First-principles data

Compound, Case, Method, Remark, Result
reaction CH3C(CH3)CHC(CH3)CH3* → Hdmpd* + H* on Ru(10-11), "Hdmpd: 2,4-dimethyl-1,3-pentadiene", rev-vdW-DF2, -, "C–H distance in the transition state, breaking bond 1.39 Å; modulus of the imaginary harmonic frequency of the transition structure on a rigid slab 577 cm-1; net adsorbate charge at the transition state from Bader analysis -0.29 e; zero-point energy contribution to the forward activation barrier -0.08 eV"
surface decomposition of CH3NH* to CH2NH* + H* on the Al termination of Al3Ta(110), -, rev-vdW-DF2, -, "C–H distance in the transition state, breaking bond 1.53 Å; modulus of the imaginary harmonic frequency of the transition structure on a rigid slab 916 cm-1; net adsorbate charge at the transition state from Bader analysis -1.66 e; zero-point energy contribution to the forward activation barrier -0.18 eV"
reaction cyclo[CCHCHCHCHCH]* → cyclo[CCCHCHCHCH]* + H* on Mo/N-terminated β-Mo2N(001), -, rev-vdW-DF2, -, "C–H distance in the transition state, breaking bond 1.72 Å; modulus of the imaginary harmonic frequency of the transition structure on a rigid slab 652 cm-1; net adsorbate charge at the transition state from Bader analysis -1.14 e; zero-point energy contribution to the forward activation barrier -0.12 eV"
step from cyclo[CCCH2CH2CCHCH2CH]* and O* (initial state) to cyclo[CCCH2CH2CCCH2CH]* and OH* (final state) on the Rh(211) facet, -, rev-vdW-DF2, -, "C–H distance in the transition state, breaking bond 1.42 Å; H-O bond length in the transition state (forming bond) 1.39 Å; modulus of the imaginary harmonic frequency of the transition structure on a rigid slab 1600 cm-1; net adsorbate charge at the transition state from Bader analysis -1.19 e; zero-point energy contribution to the forward activation barrier -0.16 eV"
"CuAl2(001) surface reaction CH3CCHCCH3* → CH3CCHCCH2* + H* (θ phase, Al-terminated slab, 10.9 at./nm² of preadsorbed O)", 1.46 nm² cell, rev-vdW-DF2, "the layer has a lower arrangement that the search missed; the barrier may be too high, as the path starts above the reactants' lowest state; the surface itself rearranges; the layer rearranges into a higher form than its reference, and a lower one may exist; may include a further rebuilding of the surface", "C–H distance in the transition state, breaking bond 1.55 Å; modulus of the imaginary harmonic frequency of the transition structure on a rigid slab 910 cm-1; net adsorbate charge at the transition state from Bader analysis -2.90 e; zero-point energy contribution to the forward activation barrier -0.17 eV"
the reaction CH3NHCH2C* → CH3NHCHC* + H* on Ni(111), -, rev-vdW-DF2, -, "C–H distance in the transition state, breaking bond 1.47 Å; modulus of the imaginary harmonic frequency of the transition structure on a rigid slab 925 cm-1; net adsorbate charge at the transition state from Bader analysis -0.43 e; zero-point energy contribution to the forward activation barrier -0.16 eV"
reaction Pt(CH3)3(Cp)* → Pt(cyclo[CCHCHCHCH])(CH3)3* + H* on Si-terminated PtSi(011) (axes b < a < c), -, rev-vdW-DF2, -, "C–H distance in the transition state, breaking bond 1.52 Å; modulus of the imaginary harmonic frequency of the transition structure on a rigid slab 1095 cm-1; net adsorbate charge at the transition state from Bader analysis -0.31 e; zero-point energy contribution to the forward activation barrier -0.17 eV"
CH2CH2OH* → CHCH2OH* + H* on Co(0001), -, rev-vdW-DF2, -, "C–H distance in the transition state, breaking bond 1.62 Å; modulus of the imaginary harmonic frequency of the transition structure on a rigid slab 861 cm-1; net adsorbate charge at the transition state from Bader analysis -0.45 e; zero-point energy contribution to the forward activation barrier -0.15 eV"
*CH2CN + *O → *CHCN + *OH on Cu(111), -, rev-vdW-DF2, -, "C–H distance in the transition state, breaking bond 1.39 Å; H-O bond length in the transition state (forming bond) 1.26 Å; modulus of the imaginary harmonic frequency of the transition structure on a rigid slab 1409 cm-1; net adsorbate charge at the transition state from Bader analysis -1.42 e; zero-point energy contribution to the forward activation barrier -0.16 eV"
CH2CH2CH2C* → CHCH2CH2C* + H* on Ir(111), -, rev-vdW-DF2, -, "C–H distance in the transition state, breaking bond 1.54 Å; modulus of the imaginary harmonic frequency of the transition structure on a rigid slab 763 cm-1; net adsorbate charge at the transition state from Bader analysis -0.33 e; zero-point energy contribution to the forward activation barrier -0.14 eV"
the reaction cyclo[C(CH3)CH2CH2CHCH]* → MeCpH* + H* on Al/Sc-terminated Al3Sc(111), MeCpH: 1-methylcyclopentadiene, rev-vdW-DF2, -, "C–H distance in the transition state, breaking bond 1.66 Å; modulus of the imaginary harmonic frequency of the transition structure on a rigid slab 700 cm-1; net adsorbate charge at the transition state from Bader analysis -0.77 e; zero-point energy contribution to the forward activation barrier -0.16 eV"
reaction Mo(N(CH3)2)4* + O* → Mo(CH3NCH2)(N(CH3)2)3* + OH* on Mo(321), -, rev-vdW-DF2, -, "C–H distance in the transition state, breaking bond 1.49 Å; H-O bond length in the transition state (forming bond) 1.17 Å; modulus of the imaginary harmonic frequency of the transition structure on a rigid slab 1168 cm-1; net adsorbate charge at the transition state from Bader analysis -1.47 e; zero-point energy contribution to the forward activation barrier -0.12 eV"
CH2CH* dissociation to CH2C* + H* over ε-TaN(10-11) with N termination, -, rev-vdW-DF2, -, "C–H distance in the transition state, breaking bond 1.82 Å; modulus of the imaginary harmonic frequency of the transition structure on a rigid slab 558 cm-1; net adsorbate charge at the transition state from Bader analysis -1.24 e; zero-point energy contribution to the forward activation barrier -0.13 eV"
the reaction Ru(Me-amd)2* → Ru(CH3NC(CH3)NCH2)(Me-amd)* + H* on Ru/Si-terminated CsCl-type RuSi(110), "Me-amd: N,N'-dimethylacetamidinate", rev-vdW-DF2, "the barrier may be far too high, as the path may not begin at the reactant's lowest pose", "C–H distance in the transition state, breaking bond 1.59 Å; modulus of the imaginary harmonic frequency of the transition structure on a rigid slab 825 cm-1; net adsorbate charge at the transition state from Bader analysis -0.80 e; zero-point energy contribution to the forward activation barrier -0.18 eV"
the reaction CH2NH* → CHNH* + H* on Si/Ti-terminated C54-TiSi2(131) (axes a < b < c), -, rev-vdW-DF2, -, "C–H distance in the transition state, breaking bond 1.68 Å; modulus of the imaginary harmonic frequency of the transition structure on a rigid slab 888 cm-1; net adsorbate charge at the transition state from Bader analysis -1.44 e; zero-point energy contribution to the forward activation barrier -0.17 eV"
surface decomposition of CH3CCH* to CH2CCH* + H* on the Si termination of CoSi2(111), -, rev-vdW-DF2, -, "C–H distance in the transition state, breaking bond 1.94 Å; modulus of the imaginary harmonic frequency of the transition structure on a rigid slab 556 cm-1; net adsorbate charge at the transition state from Bader analysis -1.83 e; zero-point energy contribution to the forward activation barrier -0.17 eV"
decomposition of chemisorbed or physisorbed CH3C(CH2)CH2 to surface-bound CH3C(CH)CH2 and H on Al/Ni-terminated NiAl(110), -, rev-vdW-DF2, -, "C–H distance in the transition state, breaking bond 1.78 Å; modulus of the imaginary harmonic frequency of the transition structure on a rigid slab 694 cm-1; net adsorbate charge at the transition state from Bader analysis -1.23 e; zero-point energy contribution to the forward activation barrier -0.17 eV"
the reaction NiCp(NO)* → Ni(cyclo[CCHCHCHCH])(NO)* + H* on Ni/Si-terminated NiSi(111), -, rev-vdW-DF2, -, "C–H distance in the transition state, breaking bond 1.59 Å; modulus of the imaginary harmonic frequency of the transition structure on a rigid slab 1192 cm-1; net adsorbate charge at the transition state from Bader analysis -2.67 e; zero-point energy contribution to the forward activation barrier -0.21 eV"
the reaction C2H4* → CH2CH* + H* on Si-terminated TaSi2(10-12), -, rev-vdW-DF2, -, "C–H distance in the transition state, breaking bond 1.78 Å; modulus of the imaginary harmonic frequency of the transition structure on a rigid slab 852 cm-1; net adsorbate charge at the transition state from Bader analysis -1.59 e; zero-point energy contribution to the forward activation barrier -0.14 eV"
reaction Ti(CH3CH(CH3)O)* → Ti(CH3C(CH3)O)* + H* on Al-terminated Al3Ti(110), -, rev-vdW-DF2, "the barrier may be too low, as DFT didn't follow the whole path", "C–H distance in the transition state, breaking bond 1.57 Å; modulus of the imaginary harmonic frequency of the transition structure on a rigid slab 835 cm-1; net adsorbate charge at the transition state from Bader analysis -0.34 e; zero-point energy contribution to the forward activation barrier -0.18 eV"
CH3CH* → CH3C* + H* on Pt(111), -, rev-vdW-DF2, -, "C–H distance in the transition state, breaking bond 1.29 Å; modulus of the imaginary harmonic frequency of the transition structure on a rigid slab 42 cm-1; net adsorbate charge at the transition state from Bader analysis -0.02 e; zero-point energy contribution to the forward activation barrier -0.08 eV"
CH2CH* → CH2C* + H* on the Si-terminated tetragonal WSi2(112) surface, -, rev-vdW-DF2, "the barrier may be too low, as DFT didn't follow the whole path", "C–H distance in the transition state, breaking bond 1.65 Å; modulus of the imaginary harmonic frequency of the transition structure on a rigid slab 822 cm-1; net adsorbate charge at the transition state from Bader analysis -1.83 e; zero-point energy contribution to the forward activation barrier -0.16 eV"
elementary step CH3CHCH2* → CH3CHCH* + H* on Si-terminated MoSi2(10-11) (hexagonal phase), -, rev-vdW-DF2, -, "C–H distance in the transition state, breaking bond 1.61 Å; modulus of the imaginary harmonic frequency of the transition structure on a rigid slab 1038 cm-1; net adsorbate charge at the transition state from Bader analysis -1.48 e; zero-point energy contribution to the forward activation barrier -0.16 eV"
H elimination from adsorbed cyclo[CH2CH2CH2CH2CH2CH] to adsorbed cyclo[CH2CH2CH2CH2CHCH] plus adsorbed H on the Si-terminated Mo3Si(110) surface, -, rev-vdW-DF2, -, "C–H distance in the transition state, breaking bond 1.78 Å; modulus of the imaginary harmonic frequency of the transition structure on a rigid slab 844 cm-1; net adsorbate charge at the transition state from Bader analysis -0.89 e; zero-point energy contribution to the forward activation barrier -0.17 eV"
the reaction CH3N(CH2)CH2* → CH3N(CH)CH2* + H* on Al-terminated RuAl(100), -, rev-vdW-DF2, -, "C–H distance in the transition state, breaking bond 1.67 Å; modulus of the imaginary harmonic frequency of the transition structure on a rigid slab 616 cm-1; net adsorbate charge at the transition state from Bader analysis -1.59 e; zero-point energy contribution to the forward activation barrier -0.16 eV"
"C2H5* dissociation to CH3CH* + H* on Si-terminated RhSi(011), a MnP-type structure indexed with b < a < c", -, rev-vdW-DF2, -, "C–H distance in the transition state, breaking bond 1.67 Å; modulus of the imaginary harmonic frequency of the transition structure on a rigid slab 761 cm-1; net adsorbate charge at the transition state from Bader analysis -0.67 e; zero-point energy contribution to the forward activation barrier -0.15 eV"
reaction CH* → C* + H* on Si-terminated TiSi(210) (axes b < c < a), -, rev-vdW-DF2, -, "C–H distance in the transition state, breaking bond 1.68 Å; modulus of the imaginary harmonic frequency of the transition structure on a rigid slab 1118 cm-1; net adsorbate charge at the transition state from Bader analysis -1.70 e; zero-point energy contribution to the forward activation barrier -0.13 eV"
decomposition of chemisorbed or physisorbed CH3NCH to surface-bound CH3NC and H on Co/Si-terminated CoSi(100), -, rev-vdW-DF2, -, "C–H distance in the transition state, breaking bond 1.50 Å; modulus of the imaginary harmonic frequency of the transition structure on a rigid slab 510 cm-1; net adsorbate charge at the transition state from Bader analysis -0.12 e; zero-point energy contribution to the forward activation barrier -0.16 eV"
the reaction CH3N(CH)CHCHN(CH2)CH2* → CH3N(C)CHCHN(CH2)CH2* + H* on Ni-terminated δ-Ni2Si(100) (axes b < a < c), -, rev-vdW-DF2, -, "C–H distance in the transition state, breaking bond 1.83 Å; modulus of the imaginary harmonic frequency of the transition structure on a rigid slab 571 cm-1; net adsorbate charge at the transition state from Bader analysis -0.82 e; zero-point energy contribution to the forward activation barrier -0.16 eV"